First-principles data

PbSnPo2 in #166
functional: r2SCAN+rVV10
net magnetic moment: 0.00 μB/atom

Na2Fe3Si3 in #11
functional: r²SCAN
calculated band gap: 0.00 eV

FeGeS2 in #15
functional: r2SCAN+rVV10
volume: 22.8 Å³/atom

Fe3Ni24Ge4Sb(1 1 1) surface in #221
functional: r²SCAN
surface energy: 1.84 J/m2

Zn2Ni2O3(O2) in #166
functional: r2SCAN+U
volume: 9.5 Å³/atom

trirutile-type Li2MoF6 in P42/mnm
functional: r2SCAN+U+rVV10
remark: the magnetic order is undecided
largest atomic moment: 1.10 μB
magnetisation: 0.24 T
lead of parallel spins over the best other order: 0.0 meV per magnetic atom

In5AlO4 in R-3m
functional: PET-MAD, harmonic, on a structure that the potential relaxed and DFT didn't
lowest optical phonon at Γ (negative if imaginary) by a learned potential: -11 cm⁻¹
highest phonon at Γ without the LO shift by a learned potential: 761 cm⁻¹
lowest phonon among the waves that double the cell (negative if imaginary) by a learned potential: -11 cm⁻¹
most imaginary phonon (negative, or 0 if there is none) by a learned potential: -11 cm⁻¹
top of the phonon spectrum by a learned potential: 761 cm⁻¹

Mn2VF6 in #136
functional: r2SCAN+U
largest atomic moment: 4.26 μB
magnetisation: 0.00 T
lead of parallel spins over the best other order: -12 meV per magnetic atom